Within LDA, hexagonal Hg (P6/mmm) is found to have a DOS within ~0.2 eV of E<sub>F</sub> of 0.244 states/eV per atom and a Fermi velocity averaged over the Fermi surface of 11.59 10⁵ m/s.
trigonal titanium molybdenum nitride Ti<sub>2</sub>MoN<sub>3</sub> (P-3m1) was studied in PBEsol, where its DOS within ~0.2 eV of E<sub>F</sub> equals 0.507 states/eV per atom.
cubic LiMgPdSn intermetallic (F-43m) was studied in PBEsol, where its DOS within ~0.2 eV of E<sub>F</sub> equals 0.267 states/eV per atom, its Fermi velocity averaged over the Fermi surface equals 9.805 10⁵ m/s, its arithmetic mean of the Voigt and Reuss shear moduli equals 41.69 GPa, its Young's modulus E in the Hill approximation equals 107.2 GPa, its elastic tensor component C<sub>11</sub> equals 109.1 GPa and its elastic tensor component C<sub>12</sub> equals 70.91 GPa.
tetragonal TiHfCN (P4/mmm) (under biaxial strain of -1.6% in the (100) plane) was studied in PBEsol, where its DOS within ~0.2 eV of E<sub>F</sub> equals 0.292 states/eV per atom, its Fermi velocity averaged over the Fermi surface equals 6.717 10⁵ m/s, its energy difference ΔE with respect to the unstrained lattice equals 11.07 meV/atom and its mean biaxial stress (tension positive) equals -10.41 GPa.